| crystal | symmetry | system | theory | remark | result |
|---|---|---|---|---|---|
| NbPt5Pd2 | I4/mmm | neutral point defect Nb_Pd, 32-atom supercell | PBEsol | - | density of states within about 0.4 eV of the Fermi energy 0.779 states/eV per atom |
| NbO | Pm-3m | point defect Li_Nb, Li doping level: 8.33% | LAK | - | density of states within about 0.4 eV of the Fermi energy 0.307 states/eV per atom |
| NbVSb4 | Cm | Ti substituting for Nb, 1 in 6 | HISS | - | density of states within about 0.4 eV of the Fermi energy 0.182 states/eV per atom |
| Mg3Ag2Ga9 | C2/m | point defect Cu_Ag, 1 out of 4 | r2SCAN | - | density of states within about 0.4 eV of the Fermi energy 0.262 states/eV per atom |
| Nb3Mn8Ir | P3m1 | - | r2SCAN+rVV10 | - | density of states within about 0.4 eV of the Fermi energy 1.155 states/eV per atom |
| IrRh | Pmmn | - | mBEEF | - | density of states within about 0.4 eV of the Fermi energy 1.048 states/eV per atom |
| RuIr2NiAl4 | P4mm | point defect Ag_Ir (14-fold site), 1 out of 8 | HSE06 | - | density of states within about 0.4 eV of the Fermi energy 0.195 states/eV per atom |
| Hf3Ge2 | P4/mbm | Sb substituting for Ge, 1 in 12 | HSE06 | - | density of states within about 0.4 eV of the Fermi energy 0.475 states/eV per atom |
| Rh5Ge7 | I4mm | - | SOGGA | - | density of states within about 0.4 eV of the Fermi energy 0.418 states/eV per atom |
| Hf2TaSnS8 | P3m1 | neutral point defect V_S (site 7 of 8), 48-atom supercell | TASK | - | density of states within about 0.4 eV of the Fermi energy 0.214 states/eV per atom |
| Y2NiAl8 | P4/mmm | neutral point defect Al_Y, 33-atom supercell | LDA | - | density of states within about 0.4 eV of the Fermi energy 0.348 states/eV per atom |
| Co2In2SnSb | Cm | - | r2SCAN-L | - | density of states within about 0.4 eV of the Fermi energy 0.712 states/eV per atom |
| PtAl4Si | R-3m | neutral Al-on-Si antisite, 24-atom cell | HISS | doubtful | density of states within about 0.4 eV of the Fermi energy 0.275 states/eV per atom |
| Ta4VN5 | P-6m2 | neutral point defect Vac_V, 40-atom supercell | BEEF-vdW | - | density of states within about 0.4 eV of the Fermi energy 0.260 states/eV per atom; spin polarization ratio near the Fermi energy 25.67 %; M_tot per cell 1.592 Bohr magnetons; maximum local spin moment 0.540 Bohr magnetons |
| YB | R-3m | - | AM05 | - | density of states within about 0.4 eV of the Fermi energy 0.735 states/eV per atom |
| Mg3La4Co2 | P2/m | - | HSE06 | - | density of states within about 0.4 eV of the Fermi energy 0.709 states/eV per atom |